LAK ΔSCF on r2SCAN geometries run on a-In-Zn-O (cation ratio In:Zn = 5:1), O atom (of a hydroxyl; neighbours In at 2.10 Å (which has 5 O), In at 2.23 Å (5 O), In at 2.36 Å (6 O); H at 1.018 Å; 1.02 Å from the defect) at an O vacancy holding two H (charge +2; as one H on metal and a hydroxyl; the missing O was bonded to 2 In and 1 Zn; nearest metals Zn at 1.9 Å, In at 2.3 Å, In at 2.5 Å, Zn at 2.7 Å and In at 3.4 Å) (remark: a learned potential made the glass; without the cell's charged background, about 0.2 eV higher per unit of positive charge) finished: O 1s core-level shift (CLS) from the mean O binding energy in the pristine film = 1.35 eV
HSE06 ΔSCF run on SiO2-covered 4H-SiC(11-20), O atom (bonded to 2 Si at 1.64 to 1.65 Å with an angle of 144°; 2.4 Å from the defect's centre; 3.9 Å into the amorphous SiO2 from the interface) at an O vacancy (charge 0; 3.9 Å into the amorphous SiO2 from the interface) in a stack (remark: atoms' shifts narrowly missed their lab check; one small model of the interface) finished: O 1s XPS peak shift toward higher binding energy from the average position inside the amorphous SiO2 before the defect is introduced = -0.20 eV
PBEsol ΔSCF on r2SCAN geometries run on monoclinic gallium sesquioxide, hydrogen interstitial adjacent to substitutional lithium on the gallium site, charge -1, on the Ga site with 4 O at 1.84 to 1.87 Å, atom: O with 1 H at 0.97 Å, 2 Ga at 1.99 Å and 1 Li at 2.05 Å, 1.0 Å from the defect (remark: such values missed their lab check) finished: O 1s XPS chemical shift vs. the equivalent site in the defect-free crystal = 1.06 eV, O 1s XPS chemical shift vs. the mean of all oxygen sites in the defect-free crystal = 0.84 eV
LAK ΔSCF on r2SCAN geometries run on Ti3AlC(001)–amorphous HfO2–Ti3AlC(001) junction, O atom (bonded to 1 Ti at 2.04 Å, 2 Hf at 2.12 to 2.20 Å and 1 La at 2.51 Å; bonded to the added La; 2.1 Å into the amorphous HfO2 from the electrode's outer plane) at La on Hf's site (2.7 Å into the amorphous HfO2 from the electrode's outer plane) in a stack (remark: atoms' shifts narrowly missed their lab check; one small model of the interface; the stack's own moments are left out) finished: O 1s core-level shift (CLS) referenced to the same atom in the defect-free cell = -0.34 eV
PBEsol ΔSCF on r2SCAN+rVV10 geometries run on bare Cu2O(111), O atom (bonded to C, and to Cu of the surface) of intact adsorbed acetic acid, coverage 0.81 per nm² (remark: not checked against measurements; another termination may be more stable; the surface is metastable, as it has a lower form; includes a rearrangement of the slab) finished: O 1s core-level shift (CLS) from the line of O bound to C in gas-phase AcOH = -0.21 eV
r2SCAN ΔSCF on r2SCAN+rVV10 geometries run on bare W(110), O atom (bonded to S) of intact adsorbed MeSO3H, coverage 0.88 per nm² (remark: not checked against measurements; at best metastable, as a reacted form is lower; a charge-transfer final state, so the main line may lie higher) finished: core-level O 1s binding-energy shift (relative to O bonded to S in gaseous MeSO3H, after adding the adsorbate-free surface's work function) = -0.92 eV, final-state (screening) part of the O 1s shift (relative to O bonded to S in gaseous MeSO3H, after adding the adsorbate-free surface's work function) = -2.02 eV
LAK ΔSCF on r2SCAN geometries run on a-In-Ga-O (cation ratio In:Ga = 1:5), O atom (of a hydroxyl; neighbours Ga at 2.02 Å (which has 5 O), In at 2.11 Å (5 O); H at 0.979 Å; 0.98 Å from the defect) at interstitial H (charge -1; as a hydroxyl; nearest metals Ga at 2.4 Å, Ga at 2.5 Å, In at 2.6 Å, Ga at 3.0 Å and Ga at 3.1 Å) (remark: a learned potential made the glass; metals trap two of the electrons, and in HSE06 such forms are almost never as stable as charge +1; without the cell's charged background, about 0.2 eV higher per unit of positive charge) finished: O 1s core-level shift (CLS) from the mean O binding energy in the pristine film = 0.56 eV
HSE06 ΔSCF on r2SCAN geometries run on monoclinic hafnium(IV) oxide, substitutional sulfur on the oxygen site adjacent to substitutional lutetium on the hafnium site, charge +3, on the O site with 3 Hf at 2.04 to 2.14 Å, atom: O with 1 S at 1.58 Å, 1 Hf at 2.21 Å and 1 Lu at 2.33 Å, 1.6 Å from the defect (remark: such values missed their lab check) finished: O 1s XPS chemical shift vs. the equivalent site in the defect-free crystal = 3.28 eV, O 1s XPS chemical shift vs. the mean of all oxygen sites in the defect-free crystal = 3.02 eV
r2SCAN ΔSCF on HSE06 geometries run on (001)-oriented monoclinic HfO2 on amorphous SiO2, O atom (bonded to 4 Hf at 2.18 to 2.23 Å; 3.1 Å from the defect's centre; 2.6 Å into the monoclinic HfO2 from the interface) at an O vacancy (charge 0; 0.8 Å into the monoclinic HfO2 from the interface) in a stack (remark: atoms' shifts narrowly missed their lab check; one small model of the interface) finished: O 1s CLS vs. the average BE in the defect-free m-HfO2 interior = 0.01 eV
r2SCAN ΔSCF run on monoclinic zirconium(IV) oxide (space group P2_1/c), substitutional nitrogen on the oxygen site adjacent to substitutional magnesium on the zirconium site, charge +3, on the O site with 3 Zr at 2.05 to 2.16 Å, atom: O with 1 N at 1.28 Å, 1 Mg at 2.24 Å and 2 Zr at 2.44 to 2.59 Å, 1.3 Å from the defect (remark: such values missed their lab check; less sure, as charge may have moved towards the hole) finished: O 1s XPS chemical shift vs. the equivalent site in the defect-free crystal = 4.45 eV, O 1s XPS chemical shift vs. the mean of all oxygen sites in the defect-free crystal = 4.23 eV, final-state contribution to the O 1s core-level shift relative to the same site in the perfect crystal = -0.02 eV
PBEsol ΔSCF on HSE06+D3(BJ) geometries run on amorphous HfO2 on monolayer MoS2, O atom (bonded to 4 Hf at 2.09 to 2.39 Å; 4.6 Å from the defect's centre; 5.1 Å into the amorphous HfO2 from the other interface) at an O vacancy (charge +2; 4.2 Å into the amorphous HfO2 from the interface) in a stack (remark: atoms' shifts narrowly missed their lab check; one small model of the interface) finished: O 1s XPS peak shift toward higher binding energy from the average position inside the amorphous HfO2 before the defect is introduced = 0.71 eV, initial-state component of the O 1s binding-energy shift, referenced to the average peak position inside the pristine a-HfO2 = 0.80 eV, final-state shift ΔE_FS(O 1s) vs. the mean line inside a-HfO2 without the defect = -0.09 eV
PBEsol ΔSCF on r2SCAN+rVV10 geometries run on a-SiO2 (4.1 OH/nm²), O atom (in C12H28HfO4; bonded to C and Hf; O-C 1.41 Å, O-Hf 1.93 Å; one of 2 alike) of reacted Hf(OiPr)4 (split into C9H21HfO3 (on O) and C3H7O (on Si)), coverage 0.34 per nm² (remark: not checked against measurements; one small patch, and a learned potential made the glass; the surface is metastable, as it has a lower form; other products may be lower) finished: core-level O 1s binding-energy shift (relative to O bonded to C and Hf in gaseous Hf(OiPr)4) = -0.16 eV
PBEsol ΔSCF on r2SCAN+rVV10 geometries run on bare (0001)-oriented slab of hexagonal La2O3, surface O atom (bonded to 4 La; 0.8 Å below the adsorbate-free surface's top heavy atom) beside reacted HF (split into F (on La) and H (on O)), coverage 0.83 per nm² (remark: its lab check passed, but had no case like this; the substrate's O line converged slowly; other products may be lower; a little less sure, as it converged slowly) finished: O 1s core-level shift with respect to the substrate line = -0.03 eV
HSE06 ΔSCF run on amorphous Hf0.5Zr0.5O2 on an amorphous SiO2 substrate, O atom (bonded to 3 Zr at 2.02 to 2.20 Å; 2.1 Å from the defect's centre; 5.1 Å into the amorphous Hf0.5Zr0.5O2 from the interface) at an O vacancy (charge +2; 5.6 Å into the amorphous Hf0.5Zr0.5O2 from the interface) in a stack (remark: atoms' shifts narrowly missed their lab check; one small model of the interface; includes a wider rearrangement of the stack) finished: O 1s XPS peak shift toward higher binding energy from the average position inside the amorphous Hf0.5Zr0.5O2 before the defect is introduced = 0.33 eV
r2SCAN ΔSCF run on amorphous multicomponent oxide with In, Ga and Zn cations in a mole ratio of 2:3:1, O atom (neighbours Ga at 1.96 Å (which has 5 O), Zn at 2.06 Å (5 O), In at 2.11 Å (5 O), In at 2.32 Å (5 O); 2.42 Å from the defect) at an O vacancy (charge +2; the missing O was bonded to 2 In, 1 Ga and 1 Zn; nearest metals In at 2.1 Å, Ga at 2.2 Å, In at 2.3 Å, Zn at 2.6 Å and In at 3.2 Å) (remark: not checked against measurements; a learned potential made the glass; without the cell's charged background, about 0.2 eV higher per unit of positive charge) finished: O 1s core-level shift (CLS) from the mean O binding energy in the pristine film = 0.55 eV
HSE06 ΔSCF run on amorphous HfO2 on amorphous In3GaZn2O8, O atom (bonded to 1 H at 0.96 Å and 3 Hf at 2.12 to 2.73 Å; bonded to the added H; 1.6 Å into the amorphous HfO2 from the interface) at interstitial H (charge +1; 0.7 Å into the amorphous HfO2 from the interface) in a stack (remark: atoms' shifts narrowly missed their lab check; one small model of the interface) finished: O 1s core-level shift (CLS) referenced to the same atom in the defect-free cell = 2.40 eV